First-principles data

TiZrPbSrO₆ (space group Pmm2, #25), under uniaxial strain of -1.5% in the [001] direction / SCAN / harmonic average of the effective mass of holes over crystal directions: 0.586 m_e
VMoHfC₂ (space group R3m, #160) / DFT-PBE / electronic density of states near the Fermi level (within about 0.2 eV): 0.307 states/eV per atom